Computed values

Compound; Space group; Theory; Remark; Bulk over shear modulus; Longitudinal sound speed [km/s]; Transverse sound speed [km/s]; Mean sound speed [km/s]; Debye temperature [K]; Minimum lattice thermal conductivity [W/(m K)]
BaNb2O4; Pbcm; r²SCAN; -; 2.33; 6.13; 3.20; 3.58; 439; 1.2
Sc3PtGaAl2Ge2; Amm2; r²SCAN; metallic, and in good metals electrons carry most of the heat; 1.69; 5.62; 3.23; 3.59; 412; 1.0
C8H9F8N4NiP; C2/c; r2SCAN+rVV10; -; 2.67; 4.73; 2.36; 2.65; 376; 1.2
antifluorite sodium oxide; -; r²SCAN; -; 1.51; 6.32; 3.74; 4.15; 514; 1.3
neodymium orthoferrite (NdFeO3); Pnma; r2SCAN+U; -; 2.15; 6.58; 3.52; 3.93; 512; 1.5
Ca2Co4Ge3P; P4mm; r²SCAN; metallic, and in good metals electrons carry most of the heat; 1.44; 5.69; 3.42; 3.78; 452; 1.1
K2NbF7; P21/c; r²SCAN; -; 2.00; 3.76; 2.06; 2.30; 274; 0.70
WPt5Cu4; P4/mmm; r²SCAN; metallic, and in good metals electrons carry most of the heat; 2.78; 4.44; 2.19; 2.46; 305; 0.85
Rb2(C6HO4Cl2)2(C6H2O4Cl2)·6H2O; P-1; r2SCAN+rVV10; -; 2.01; 4.09; 2.23; 2.49; 331; 0.95
Pd2CuSn; Fm-3m; r²SCAN; metallic, and in good metals electrons carry most of the heat; 6.42; 4.24; 1.52; 1.73; 207; 0.66
DyMnGa; P-62m; r²SCAN; metallic, and in good metals electrons carry most of the heat; 1.42; 4.32; 2.60; 2.88; 314; 0.71
Zr2TiNi4As4; Pm; r²SCAN; metallic, and in good metals electrons carry most of the heat; 2.00; 5.72; 3.13; 3.49; 417; 1.1
Sr5In5Si; P-6m2; r²SCAN; metallic, and in good metals electrons carry most of the heat; 2.47; 3.30; 1.69; 1.90; 178; 0.37
lead metavanadate (PbV2O6); Pnma; r²SCAN; -; 2.15; 4.75; 2.54; 2.84; 363; 1.0
CsDySiS4; P212121; r2SCAN+rVV10; -; 1.88; 3.47; 1.94; 2.16; 216; 0.46
Sc2RuIr3Si4; P-4m2; r²SCAN; metallic, and in good metals electrons carry most of the heat; 4.73; 5.21; 2.12; 2.40; 284; 0.83